Calculated properties

According to r2SCAN meta-GGA, LaIn<sub>2</sub>BiSe<sub>4</sub> (lanthanum indium bismuth selenide) (P2/m) (-2.4% (010) biaxial strain) has an optical reflectance for 589 nm light of 44.92 %, a refractive index n (λ = 589 nm) of 4.116, an imaginary refractive index (589 nm) of 1.929, a refractive index n (λ = 193 nm) of 0.994 and an imaginary refractive index (193 nm) of 1.925. According to OFR2, TlAgCdS<sub>2</sub> (thallium silver cadmium sulfide) (P2/c) (lattice fixed to that of KAgCdS<sub>2</sub>) has a computed bandgap of 1.5 eV.